Calculated properties

Compound, Case, Theory, Remark, Result
α-cristobalite SiO2(101) surface with 4.9 single silanol groups per nm², "band of the Si-O stretch of OH bonded to Hf and Si (mixed with the motion of the slab's own bonds; one mode per cell) at the reacting site after the step O-H* + HfBr4 → O-HfBr3* + HBr, slab model with a cell area of 1.6 nm²", GGA-PBEsol, "such values missed their lab check in r2SCAN+rVV10; the product may have lower forms; less sure, as it couples to atoms that were held", harmonic vibrational frequency 802 cm-1
diamond (C), "C_i-H_i, charge -1, Cs symmetry, local vibrational mode: the highest of 7 found about its light atoms, mainly a stretch of C-H", HSE06 at r2SCAN's lattice, -, harmonic frequency 3826 cm-1